Calculated properties

Compound & Symmetry & Method & Net moment [μB per atom] \\
\hline
La3Bi2Se3 & I4/mmm & r2SCAN+rVV10 & 0.0 \\